Simulation summary

a collision-limit estimate on r²SCAN-D4//PBE0-D3(BJ) gives the gas-phase reaction [Au(triaz)]2 → 2 Au(triaz) (triaz: 1,3-diisopropyltriazenido) (remark: not checked against measurements) an upper bound on log10(k∞/s⁻¹) at 200 °C of -26.0, an upper bound on log10(k∞/s⁻¹) at 300 °C of -17.7 and an upper bound on log10(k∞/s⁻¹) at 400 °C of -11.9. r²SCAN+rVV10 predicts that the reaction B-N + NH3 → B-NH2 + H-N of one molecule with one B-N bond in amorphous sp² network of BN (breaking one 1.51 Å bond picked so that both TS and product lie low in energy, where the target B has 3 bonds to N and the outgoing N has 3 to B, the breaking one meeting the others at 105° and 135°) (remark: the glass is a bond-switching model) has a ZPE correction to the reaction energy (from the gas-phase molecule and pristine glass) of 0.17 eV. r²SCAN with spin–orbit coupling + Boltzmann transport with a constant mean free path gives ZrNi4Zn in F-43m (r2SCAN structure) (remark: not checked against measurements) an orbital MR (B ⊥ I, Bλ = 100 T nm, three-axis average) of 1.9 %, an orbital MR (B ⊥ I, Bλ = 1000 T nm, three-axis average) of 72 %, a longitudinal orbital magnetoresistance Δρ/ρ at Bℓ = 100 T nm, averaged over three axes of 0.94 % and a longitudinal orbital magnetoresistance Δρ/ρ at Bℓ = 1000 T nm, averaged over three axes of 21 %. HSE06 on r²SCAN geometries predicts that an O atom (bonded to 3 In and 1 Ga at 2.01 to 2.35 Å) in InGaZnO₄ quenched into the amorphous state at 3 K ps⁻¹ (defect-free, melt-quenched sample 5) (remark: such values missed their lab check; a learned potential made the glass) has a C_Q(¹⁷O) of -2.32 MHz. HSE gives chromium at the gallium position in wurtzite GaN (charge +1, spin 1, about C3v symmetry, nucleus: Ga with 4 N at 1.93 to 1.99 Å, 3.2 Å from the atom with the most spin, mean of 6 alike) (remark: the isotropic part lacks core polarization) a principal value of A(⁶⁹Ga) closest to zero of 23.2 MHz, a gallium-69 hyperfine parameter along the principal axis of second-strongest coupling of 23.3 MHz and a largest-magnitude principal value of the ⁶⁹Ga hyperfine tensor of 28.2 MHz. HSE06-D3(BJ)//r²SCAN+rVV10 predicts that the etch step *AlCl + *OH + HF(g) + HF(g) → *AlCl-F + HF(g) + H2O(g) (HF turning OH into H2O, with a second HF as the proton's relay) on chlorinated α-Al2O3(0001), with 5.1 terminal Cl and 5.1 bridging OH per nm² (1.37 nm² cell) has a calculated initial thin-slab band gap including surface states of 6.88 eV, an E_HOMO (slab, before reaction, vs. vacuum) of -9.46 eV, a position of the slab's lowest empty level prior to reaction, with the vacuum level set to zero of -2.58 eV, a calculated thin-slab bandgap (transition state, surface states included) of 6.37 eV, a calculated post-step slab gap (thin slab, incl. surface states, free of gaseous products) of 6.85 eV and a highest occupied energy level of the slab relative to vacuum after the reaction step and removal of any gaseous product of -9.48 eV. r²SCAN+rVV10 predicts that tetragonal (P42/nmc) HfO₂ doped with 3.12 at.% Sn (cation basis) (fully relaxed, single Hf₃₁SnO₆₄ SQS) has a mean Bader net atomic charge on tin of 2.59 e, a mean Bader net atomic charge on hafnium of 2.74 e and a mean Bader net atomic charge on oxygen of -1.37 e. r²SCAN+rVV10 gives the W monomer on a monolayer of Ir strained pseudomorphically to Ru(0001) (remark: the added element's arrangement is assumed) a shortest interatomic distance to Ir at the equilibrium adsorption site (lowest in energy) of 2.34 Å, an adatom height at the lowest-energy site, relative to the outermost atom of the clean surface of 1.77 Å, an atoms-in-molecules (AIM) charge at the lowest-energy site of 0.83 e, an adatom local spin magnetic moment, magnitude, by Hirshfeld analysis at the energetically most favorable site of 0.00 μ_B and an E(hcp) − E(fcc) of -0.273 eV. B2GP-PLYP-D3(BJ)//ωB97X-D3(BJ) predicts that the gas-phase dissociative electron attachment e⁻ + Pd(allyl)(OH) → Pd(allyl) + OH⁻ (remark: not checked against measurements) has a reaction threshold energy from thermochemistry at 0 K of 1.78 eV. rev-vdW-DF2 gives Ta substituting for one Al atom at a depth of 2.3 Å in Al-terminated θ-CuAl₂(001) a height of Ta relative to the top atomic plane of the clean surface of -2.23 Å, an off-centre displacement of the tantalum atom of 0.12 Å, a Ta–Cu NN distance of 2.66 Å, a Ta–Al NN distance of 2.74 Å, a q_Bader(Ta) of 0.14 e and a largest atomic displacement in the host lattice of 0.31 Å. transition-state theory on ωB97M-V//r²SCAN+rVV10 gives tricarbonyl(trimethylenemethane)ruthenium adsorbed on a full inhibitor layer of trimethoxy(propyl)silane (bound by Si(nPr)(OMe)3 + H* → SiC5H13O2* + CH4O; 2.8 per nm²) on amorphous SiO2 with 4.1 OH per nm² (1.45 nm² cell, gas at 10 Pa) (remark: not checked against measurements; one patch of a glass that a learned potential made; the slab has a lower form; with estimated vibrations) a log10 of the equilibrium fractional coverage of the molecular (non-dissociated) precursor state at 250 °C, ignoring its reactions of -9.6. harmonic transition-state theory on RPBE//rev-vdW-DF2 predicts that loss of one H atom from adsorbed N(CH₃)₂ to the surface, forming CH₃NCH₂* and H*, on Si-terminated NiSi₂(111) has a log10 of the forward rate constant in s⁻¹ at 200 °C of 2.8, a log10 of the forward rate constant in s⁻¹ at 300 °C of 4.5, a log10 of the forward rate constant in s⁻¹ at 400 °C of 5.7 and a log10 k_b (s⁻¹ per site, unit coverages) at 300 °C of 9.6. ωB97X-D3(BJ) predicts that gaseous SnCl2(C2H4)⁻ (doublet, in loosely held pieces, anion of: dichloro(ethylene)tin) has a zero-point energy of 1.459 eV. CCSD(T)//ωB97X-D3(BJ) gives the gas-phase dissociation nPrCOOH → CH3CH2CH2CO2 + H (parent molecule: butyric acid) (remark: not checked against measurements) a D_0 of 4.68 eV. r²SCAN predicts that the CTB on (111) in InSb in F4̄3m (rotation twin, +3% strain along the plane normal (tension positive), mechanical work at that constant stress taken into account) (remark: not checked against measurements) has a planar fault energy of 13.8 mJ/m². HSE gives oxygen vacancy near the a-Al₂O₃/a-InGa₃Zn₂O₈ interface (at a depth of 5.0 Å in amorphous InGa₃Zn₂O₈ from interface 2, with 2 Ga and 2 Zn nearest neighbors, E_F = E_VBM of a-InGa₃Zn₂O₈, relative to molecular O₂) (remark: one site in one model; not checked against measurements) a defect formation energy E_f for q = +1 of 1.33 eV and a defect formation energy E_f for q = 0 of 3.78 eV. PBEsol (partly with r²SCAN force constants) + T-matrix and Boltzmann transport predicts that lanthanum at the silicon position in 3C-SiC (charge state -1, free-carrier scattering neglected, defect concentration 1 × 10²⁰ cm⁻³) (remark: the same calculation in r2SCAN missed its lab check on dopants that give free carriers; the defect's scattering is probably a little low; from a small supercell, whose images affect the defect strongly) has a ⟨τ_ph-def⁻¹⟩ at 2 THz (IFC perturbation only) of 0.87 ns⁻¹, a ⟨τ_ph-def⁻¹⟩ at 3 THz (IFC perturbation only) of 6.3 ns⁻¹, a ⟨τ_ph-def⁻¹⟩ at 4 THz (IFC perturbation only) of 43 ns⁻¹, a ⟨τ_ph-def⁻¹⟩ at 6 THz (IFC perturbation only) of 290 ns⁻¹, a ⟨τ_ph-def⁻¹⟩ at 8 THz (IFC perturbation only) of 130 ns⁻¹ and a ⟨τ_ph-def⁻¹⟩ at 12 THz (IFC perturbation only) of 47 ns⁻¹. r²SCAN+rVV10 gives Pca2₁ ZrO₂ with 6.25% Ti on the cation sites ((001) film, +1% biaxial strain, Zr₃₀Ti₂O₆₄ SQS cell, homogeneous polarization switching with polar and spacer layers interchanged) (remark: this method missed its lab check; the path passes a structure below both polar states; real films switch at far lower fields) an intrinsic E_c from the steepest slope of the path (forward) of 22.6 MV/cm and a homogeneous-switching coercive field from the path's steepest slope, backward of 18.1 MV/cm. r²SCAN predicts that the midway position of the rigid shift by 1/6[112̄] across (111) in a random face-centred cubic Cu₀.₉₁₇Pd₀.₀₈₃ alloy (without solute segregation) (remark: rough) has a normal displacement across the fault (positive for expansion) of 0.06 Å. ωB97M-V/C-PCM//B3LYP-D4 predicts that Si–N scission by H2O (aq, H₃PO₄-assisted) at corner SiF-NH of cage Si₄(NH)₆ (Si3N4 cluster model, H at other corners) (with 3 extra explicit water molecules and 1 M etchant, via an associative route) (remark: this method missed its lab check; in ωB97M-V/SMD it lies below a neighboring minimum, so is no barrier from that side) has a ΔG of TS2 vs. separated reactants (H transfer, 25 °C) of 13.3 kJ mol⁻¹ and a free energy of the third activated complex (H transfer) relative to the sum of the individual reactant free energies at 25 °C of -16.6 kJ mol⁻¹. a mean-field microkinetic model on rev-vdW-DF2 (worse than guessing on published processes) predicts that thermal ALD of WSi₂ on Si-terminated tetragonal WSi₂(112) using WO₂Cl₂ and then SiH₃CH₃ (doses: 10 Pa for 2 s then 100 Pa for 10 s, with 5 s purges) (remark: this model missed its lab check; some by-products' volatility is assumed; saturation is unsure, as dense layers rebuild the surface; no growth of WSi2, with solid SiO2 favoured; that may be false, as this functional puts deposition too far uphill; not yet steady) has a net Si growth per cycle at 100 °C of 0.00 atoms/nm², a net W growth per cycle at 100 °C of 0.0064 atoms/nm², a net Si growth per cycle at 300 °C of 0.0077 atoms/nm² and a net W growth per cycle at 300 °C of 0.00 atoms/nm². r²SCAN ΔSCF on r²SCAN+rVV10 geometries predicts that a surface Ti atom (bonded to 5 N, and to N of the adsorbate; level with the adsorbate-free surface's top heavy atom; one of 3 alike) beside intact adsorbed Ta(NMe2)5 on bare TiN(100) (coverage 0.86 per nm²) (remark: its lab check passed, but had no case like this; its calibration, in a metal, may not carry over) has a Ti 2p3/2 BE (vs. E_F, one-point calibration to experiment) of 454.92 eV. GGA-PBEsol predicts that polar orthorhombic (Pca21) Hf0.5Zr0.5O2 with La on 3.12% of the cation sites and F on 1.56% of the anion sites (stress-free, one quasi-random Zr16Hf15LaO63F cell, single domain, axis 1 the long one and 3 along the polarization as counted from fluorite) (remark: not checked against measurements) has a stiffness coefficient C11 of 360 GPa, a stiffness coefficient C22 of 378 GPa, a stiffness coefficient C33 of 365 GPa, a stiffness coefficient C23 of 129 GPa, a stiffness coefficient C13 of 112 GPa and a stiffness coefficient C12 of 146 GPa. HSE06 on r²SCAN geometries gives InGaZnO4 (R3m) with Lu on 25% of the Zn sites (3.1×10²¹ cm⁻³) (crystal with Ga and Zn in separate layers, periodic array of neutral dopants, at the undoped r2SCAN lattice, no spin-orbit coupling) (remark: not checked against measurements) a Fermi energy E_F above the conduction-band minimum (CBM) of 2.074 eV. PBE0-D3(BJ) gives gaseous Al(C2H5)2I a molecular dipole moment of 2.23 D, a HOMO energy level of -7.20 eV, a calculated frontier orbital energy gap of 6.22 eV, a zero-point energy of 341.5 kJ mol⁻¹ and an entropy S°(T) at T = 298 K of 420 J/(mol K). r²SCAN+rVV10 predicts that GaMe3 adsorbed on bare α-MoO3(010) (molecular adsorption, coverage 0.77 nm⁻²) (remark: not checked against measurements; the gap nearly closes, so it's sensitive to the cell and method; at best metastable, as a reacted form is lower in r2SCAN+rVV10) has an E_ad (negative values indicate attraction to the surface) of -0.56 eV. scalar-relativistic r²SCAN predicts that the isolated neutral Ca–Ni diatomic system (ΔE = E_pair − ΣE_atom, lowest electronic state identified) (remark: not checked against measurements) has an interatomic potential energy U(r) at r = 0.2 Å of 10460.1 eV, an interatomic potential energy U(r) at r = 0.25 Å of 6433.1 eV, an interatomic potential energy U(r) at r = 0.3 Å of 4124.7 eV, an interatomic potential energy U(r) at r = 0.35 Å of 2771.4 eV, an interatomic potential energy U(r) at r = 0.4 Å of 1950.3 eV and an interatomic potential energy U(r) at r = 0.45 Å of 1424.0 eV. DD-RSH-CAM gives the hydrogen interstitial in 2H-MoSe₂ (remark: a charge may not be stable; not checked against measurements) a minimum stable charge state of -1 e. B2GP-PLYP-D3(BJ)//ωB97X-D3(BJ) predicts that the gas-phase dissociative ionization e⁻ + AlH2Et → AlH2⁺ + C2H5 + 2 e⁻ (remark: not checked against measurements) has a reaction threshold energy from thermochemistry at 0 K of 10.24 eV. GGA-PBEsol predicts that CaTiO₃ perovskite ((110) film at +2% biaxial strain, space group Pna21, pseudocubic axes a ≤ b) (remark: not checked against measurements) has an avg. Ti polar shift ∥ a of 0.000 Å, an average polar displacement of Ti along b of 0.000 Å and a mean Ti polar displacement along the c axis of 0.106 Å. transition-state theory on r²SCAN+rVV10 predicts that the reaction Ge2H6(g) → GeH3* + GeH3* (dissociative adsorption) at the two atoms of one dimer (bare Si and bare Si) on otherwise Br-saturated Si(001)(2×1) (2.36 nm² surface cell) (remark: this method missed its lab check on barriers; a lower path may exist) has a log10 of the gas-surface reaction rate in s⁻¹ per free site at a reactant gas pressure of 1 Torr and 400 °C of 1.2, a log10 of the gas-surface reaction rate in s⁻¹ per free site at a reactant gas pressure of 1 Torr and 600 °C of 1.2, a log10 of the gas-surface reaction rate in s⁻¹ per free site at a reactant gas pressure of 1 Torr and 800 °C of 1.3, a log10 of the gas-surface reaction rate in s⁻¹ per free site at a reactant gas pressure of 1 Torr and 1000 °C of 1.4, a log10 of the rate constant in s⁻¹ from the adsorbed state at 400 °C of 7.3 and a log10 of the rate constant in s⁻¹ from the adsorbed state at 600 °C of 8.4. detailed balance with unit sticking on rev-vdW-DF2 gives AlH(CH₃)Cl(ads) on RuAl(100) with Al termination (remark: this method missed its lab check on binding energies) a log₁₀ of the desorption rate coefficient in s⁻¹ at 200 °C of -5.4, a log₁₀ of the desorption rate coefficient in s⁻¹ at 300 °C of -1.3 and a log₁₀ of the desorption rate coefficient in s⁻¹ at 400 °C of 1.5.